{"compound": "Si dangling bond backed by three Si atoms near the interface of SiO2 on Si0.75Ge0.25(001) under strain to Si", "system": "0.8 Å into the Si0.75Ge0.25 from interface 2, total charge -1, reaction: Si-H + H in a bond of the channel → bare Si + H2", "method": "r²SCAN", "remark": "one path at one site in one model; the bonds that change differ from those named; the reactants have a lower arrangement; the products have a lower arrangement; only H's modes are counted; the same calculation in HSE06 missed its lab check", "zero-point energy correction to the forward activation energy, with hydrogen [eV]": -0.131, "change in forward barrier height due to zero-point energy, deuterated [eV]": -0.093, "zero-point energy correction to the reverse barrier for hydrogen [eV]": -0.096, "ΔE_ZPE,rev (D) [eV]": -0.068, "zero-point energy contribution to ΔE of reaction, with hydrogen [eV]": -0.035, "ZPE correction to the reaction energy (D) [eV]": -0.025}
{"compound": "an O vacancy near the interface of SiO2 on 4H-SiC(11-20)", "system": "0.0 Å into the amorphous SiO2 from interface 1, total charge 0, reaction: Si-Si + H2 → Si-H + H-Si", "method": "r²SCAN", "remark": "one path at one site in one model; may include a change elsewhere in the stack; the reactants have a lower arrangement; only H's modes are counted; not checked against measurements", "zero-point energy correction to the forward activation energy, with hydrogen [eV]": 0.008, "change in forward barrier height due to zero-point energy, deuterated [eV]": 0.006, "zero-point energy correction to the reverse barrier for hydrogen [eV]": -0.115, "ΔE_ZPE,rev (D) [eV]": -0.081, "zero-point energy contribution to ΔE of reaction, with hydrogen [eV]": 0.123, "ZPE correction to the reaction energy (D) [eV]": 0.087}
{"compound": "an O vacancy near the interface of amorphous HfO2 on amorphous In3GaZn2O8", "system": "2.0 Å into the amorphous In3GaZn2O8 from interface 2, total charge +2, reaction: H in the O vacancy + H on a nearby anion → the vacancy + H2", "method": "r²SCAN", "remark": "one path at one site in one model; only H's modes are counted, with one too many at the saddle; not checked against measurements", "zero-point energy correction to the forward activation energy, with hydrogen [eV]": -0.086, "change in forward barrier height due to zero-point energy, deuterated [eV]": -0.061, "zero-point energy correction to the reverse barrier for hydrogen [eV]": 0.004, "ΔE_ZPE,rev (D) [eV]": 0.003, "zero-point energy contribution to ΔE of reaction, with hydrogen [eV]": -0.089, "ZPE correction to the reaction energy (D) [eV]": -0.063}
{"compound": "Ge dangling bond back-bonded to two Ge and one O near the Al2O3/Ge(001) interface", "system": "0.9 Å into the Ge from interface 1, the upper (001) face of Ge against Al2O3, total charge 0, reaction: Ge• + H2 → Ge-H + H", "method": "r²SCAN", "remark": "one path at one site in one model; the released atom ends up bonded, not free; only H's modes are counted; not checked against measurements", "zero-point energy correction to the forward activation energy, with hydrogen [eV]": -0.079, "change in forward barrier height due to zero-point energy, deuterated [eV]": -0.056, "zero-point energy correction to the reverse barrier for hydrogen [eV]": -0.119, "ΔE_ZPE,rev (D) [eV]": -0.085, "zero-point energy contribution to ΔE of reaction, with hydrogen [eV]": 0.040, "ZPE correction to the reaction energy (D) [eV]": 0.028}
{"compound": "Si dangling bond back-bonded to two Si and one O near the Al2O3/Si(001) interface", "system": "0.6 Å into the Si from interface 2, the lower (001) face of Si against Al2O3, total charge 0, reaction: Si-H → bare Si + H in a nearby bond", "method": "r²SCAN", "remark": "one path at one site in one model; only H's modes are counted; the same calculation in HSE06 missed its lab check", "zero-point energy correction to the forward activation energy, with hydrogen [eV]": -0.066, "change in forward barrier height due to zero-point energy, deuterated [eV]": -0.047, "zero-point energy correction to the reverse barrier for hydrogen [eV]": -0.052, "ΔE_ZPE,rev (D) [eV]": -0.037, "zero-point energy contribution to ΔE of reaction, with hydrogen [eV]": -0.014, "ZPE correction to the reaction energy (D) [eV]": -0.010}
{"compound": "an O vacancy near the interface of orthorhombic Hf0.5Zr0.5O2(100) on amorphous SiO2", "system": "0.3 Å into the orthorhombic Hf0.5Zr0.5O2 from interface 2, total charge +1, reaction: H in the O vacancy → the vacancy + H on a nearby anion", "method": "r²SCAN", "remark": "one path at one site in one model; only H's modes are counted; not checked against measurements", "zero-point energy correction to the forward activation energy, with hydrogen [eV]": -0.074, "change in forward barrier height due to zero-point energy, deuterated [eV]": -0.052, "zero-point energy correction to the reverse barrier for hydrogen [eV]": -0.160, "ΔE_ZPE,rev (D) [eV]": -0.114, "zero-point energy contribution to ΔE of reaction, with hydrogen [eV]": 0.087, "ZPE correction to the reaction energy (D) [eV]": 0.061}
{"compound": "non-defect Al-O bond near the interface of a-InGaZn4O7 covered by a-Al2O3", "system": "1.3 Å into the amorphous Al2O3 from interface 2, total charge 0, reaction: among the atoms of Al-O + HF, a step that breaks Ga-O, In-O, Zn-F, Zn-O, O-Al, O-H, Al-O and Al-O and forms In-O, Zn-O, O-Al, O-H, O-Al, Al-O, Al-F and Al-F", "method": "r²SCAN", "remark": "one path at one site in one model; a more direct path may be much lower; more than one step, with one saddle converged; only H's modes are counted, with one too many at the saddle; not checked against measurements", "zero-point energy correction to the forward activation energy, with hydrogen [eV]": 0.001, "change in forward barrier height due to zero-point energy, deuterated [eV]": 0.001, "zero-point energy correction to the reverse barrier for hydrogen [eV]": -0.021, "ΔE_ZPE,rev (D) [eV]": -0.015, "zero-point energy contribution to ΔE of reaction, with hydrogen [eV]": 0.022, "ZPE correction to the reaction energy (D) [eV]": 0.016}
{"compound": "an O vacancy near the interface of amorphous SiO2 on amorphous InGaZnO4", "system": "1.3 Å into the amorphous InGaZnO4 from interface 1, total charge +2, reaction: H in the O vacancy + H on a nearby anion → the vacancy + H2", "method": "r²SCAN", "remark": "one path at one site in one model; only H's modes are counted; not checked against measurements", "zero-point energy correction to the forward activation energy, with hydrogen [eV]": -0.101, "change in forward barrier height due to zero-point energy, deuterated [eV]": -0.071, "zero-point energy correction to the reverse barrier for hydrogen [eV]": -0.020, "ΔE_ZPE,rev (D) [eV]": -0.014, "zero-point energy contribution to ΔE of reaction, with hydrogen [eV]": -0.080, "ZPE correction to the reaction energy (D) [eV]": -0.057}
{"compound": "O vacancy near an interface of the HfO2/SiO2/Si(110) stack", "system": "0.5 Å into the amorphous SiO2 from interface 1, the upper (110) face of Si against SiO2, total charge 0, reaction: Si-Si + H2 → Si-H + H-Si", "method": "r²SCAN", "remark": "one path at one site in one model; only H's modes are counted; not checked against measurements", "zero-point energy correction to the forward activation energy, with hydrogen [eV]": -0.056, "change in forward barrier height due to zero-point energy, deuterated [eV]": -0.039, "zero-point energy correction to the reverse barrier for hydrogen [eV]": -0.107, "ΔE_ZPE,rev (D) [eV]": -0.076, "zero-point energy contribution to ΔE of reaction, with hydrogen [eV]": 0.052, "ZPE correction to the reaction energy (D) [eV]": 0.036}
{"compound": "oxygen vacancy near the a-HfO2/a-InGaZn4O7 interface", "system": "0.8 Å into the amorphous HfO2 from interface 2, total charge 0, reaction: the O vacancy + H2 → 2 H on its cations", "method": "r²SCAN", "remark": "one path at one site in one model; only H's modes are counted, with one too many at the saddle; not checked against measurements", "zero-point energy correction to the forward activation energy, with hydrogen [eV]": -0.120, "change in forward barrier height due to zero-point energy, deuterated [eV]": -0.085, "zero-point energy correction to the reverse barrier for hydrogen [eV]": -0.056, "ΔE_ZPE,rev (D) [eV]": -0.040, "zero-point energy contribution to ΔE of reaction, with hydrogen [eV]": -0.064, "ZPE correction to the reaction energy (D) [eV]": -0.045}
{"compound": "non-defect Al-O bond near the interface of a-InGaZnO4 covered by a-Al2O3", "system": "0.8 Å into the amorphous Al2O3 from interface 2, total charge 0, reaction: Al-O + H2 → Al-H + H-O", "method": "r²SCAN", "remark": "one path at one site in one model; a doubtful saddle; no saddle lies above both ends; only H's modes are counted; not checked against measurements", "zero-point energy correction to the forward activation energy, with hydrogen [eV]": 0.011, "change in forward barrier height due to zero-point energy, deuterated [eV]": 0.008, "zero-point energy correction to the reverse barrier for hydrogen [eV]": 0.000, "ΔE_ZPE,rev (D) [eV]": 0.000, "zero-point energy contribution to ΔE of reaction, with hydrogen [eV]": 0.011, "ZPE correction to the reaction energy (D) [eV]": 0.008}
{"compound": "a regular Si-O bond near the interface of HfO2/SiO2 on Si0.75Ge0.25(001) strained to Si", "system": "0.5 Å into the amorphous SiO2 from interface 1, the upper (001) face of Si0.75Ge0.25 against SiO2, total charge 0, reaction: Si-O + NH3 → Si-NH2 + H-O", "method": "r²SCAN", "remark": "one path at one site in one model; the products have a lower arrangement; only H's modes are counted; not checked against measurements", "zero-point energy correction to the forward activation energy, with hydrogen [eV]": -0.141, "change in forward barrier height due to zero-point energy, deuterated [eV]": -0.100, "zero-point energy correction to the reverse barrier for hydrogen [eV]": -0.109, "ΔE_ZPE,rev (D) [eV]": -0.077, "zero-point energy contribution to ΔE of reaction, with hydrogen [eV]": -0.032, "ZPE correction to the reaction energy (D) [eV]": -0.023}